SmSBr (P21/c): theory against experiment

Density
- calculated, r2SCAN+rVV10: 5.38 g/cm³
- experiment: 5.35 g/cm³ (monoclinic, X-ray density)